DFT results

CuSnO2 (P4mm) by r²SCAN+rVV10 → electronic density of states near the Fermi level (within about 0.2 eV) 0.381 states/eV per atom, ⟨v_F⟩ 3.696 10⁵ m/s
AgGaSeTe (R3m), lattice parameters set to InGaSeTe values by optB88-vdW → electronic density of states near the Fermi level (within about 0.2 eV) 0.881 states/eV per atom, ⟨v_F⟩ 3.499 10⁵ m/s